Computed values

Calculations on InGa3NSb3 (space group P3m1) with revTPSS (remark: doubtful: it includes the strain energy of another functional's geometry) yield a formation energy from the elements of 0.2 eV/atom. Calculations on ScInTe3 (space group Cmc21) with optB88-vdW (remark: doubtful: it includes the strain energy of another functional's geometry) yield a formation energy from the elements of -0.8 eV/atom. With PBEsol, we obtain for ordered CGe0.4Si0.6 (space group #44) a formation energy from the elements of 0.6 eV/atom. With optB86b-vdW, we obtain for Re3WS6Te2 (space group #156) (remark: doubtful: it includes the strain energy of another functional's geometry) a formation energy from the elements of -0.3 eV/atom.